We ran PET-OMAD-S+D3(BJ) (machine-learned potential) on Br2La2Si in R-3m and found that its elastic constant C11 is 36.36 GPa, its elastic constant C12 is 26.35 GPa, its elastic constant C13 is 22.57 GPa, its elastic constant C33 is 31.82 GPa and its elastic constant C44 is 7.81 GPa. When Hg2Mg3S4Se in I-4m2 is calculated with DFT (PBEsol), the mean electron mass is 0.16 m_e. We ran DFT-LDA on BNi4Y in P6/mmm (biaxially strained by -0.5% in the (0001) plane) and found that its density of states within about 0.4 eV of the Fermi level is 0.584 states/eV per atom. When InNb3Ru4 in R-3m (biaxially strained by +0.75% in the (0001) plane) is calculated with HSE06 hybrid DFT, the volume is 16 Å³/atom. We ran DFT (PBEsol) on Cu4Ge4Y3 in Immm and found that its volume is 17 Å³/atom. When AlIn6P5Sb2 in R3m (biaxially strained by +2.4% in the (0001) plane, cell otherwise fixed) is calculated with MS-B86bl, the energy relative to the unstrained cell is 12.30 meV/atom and the mean in-plane stress, positive in tension is 2.871 GPa. When MnPt3Pd in Imm2 is calculated with DFT (PBEsol) (remark: not the ground state), the volume is 15 Å³/atom. When MoN2V in P-6m2 is calculated with DFT (PBEsol), the elastic constant C13 is 185.1 GPa, the elastic constant C33 is 863.7 GPa, the elastic constant C44 is 208.1 GPa, the Poisson's ratio (Hill average) is 0.229, the longitudinal speed of sound in a polycrystal is 9.340 km/s and the transverse speed of sound in a polycrystal is 5.535 km/s.